Calculated properties

monoclinic TiVPd2Si2 (space group P2_1/m); r2SCAN; shear elastic modulus 88 GPa; E 226 GPa
triclinic Fe8B15C (space group P1); r2SCAN; shear elastic modulus 232 GPa; E 560 GPa
monoclinic Ti3Fe4Ge6 (space group P2_1/m); PBEsol; shear elastic modulus 56 GPa; E 149 GPa
tetragonal BaBe5P4 (space group I-4); r2SCAN; shear elastic modulus 56 GPa; E 138 GPa